We ran r2SCAN+D3(BJ)-ATM on a neutral Mg vacancy (3-fold site) in Mg2Zn3S4Te (Cm) (30-atom cell, from the pure elements) and found that its energy of formation is 4.71 eV.

When a neutral V$_{\mathrm{Si}}$ center (site 1 of 3) in TiSi$_{3}$O$_{8}$ (#47) (36-atom supercell, referenced to the pure elements) is calculated with HSE06 (remark: doubtful: it includes the strain energy of another functional's geometry), the energy of formation is 15.37 eV.

We ran LDA on a neutral P$_{\mathrm{Ge}}$ center in PbGeP$_{2}$O$_{8}$ (#15) (48-atom supercell, referenced to the pure elements) (remark: doubtful: it includes the strain energy of another functional's geometry) and found that its energy of formation is 1.74 eV.

We ran MS0 on a neutral Au$_{\mathrm{Pd}}$ center (4-fold site) in La$_{2}$Pd$_{3}$AuAs$_{4}$ (#115) (30-atom supercell, referenced to the pure elements) (remark: doubtful: it includes the strain energy of another functional's geometry) and found that its energy of formation is 0.68 eV.